First-principles data

K2CaHfSe4 in P2/c by r2SCAN+rVV10 → net magnetization 0.00 Bohr magnetons per atom
CdTe in P6422 by r2SCAN+rVV10 → net magnetization 0.00 Bohr magnetons per atom
PbNiPdF6 in P21 by r2SCAN+U → net magnetization 0.00 Bohr magnetons per atom
ScNbH4 in P4/mmm by r²SCAN → net magnetization 0.00 Bohr magnetons per atom